Computed values

Task: estimate the r²SCAN+rVV10 result for a wurtzite-phase Al0.67Sc0.33N(0001) layer between two platinum (111) contacts held at the same potential (8 cation planes thick, ordered alloy with zigzag chains of the rarer cation, fcc Pt strained to fit the film, abrupt single-domain model, with Al in place of the metal of the electrode's first plane at its top interface, polarized toward the top interface, at the interface that the polarization points away from) (remark: not checked against measurements; an electrode reconstructed).
Answer: area-normalised count of contacts from film aluminum to electrode platinum 21.7 per nm², length of the shortest contact between aluminum in the film and platinum in the electrode 3.01 Å and average contact length d_avg from aluminum in the film to platinum in the electrode 3.04 Å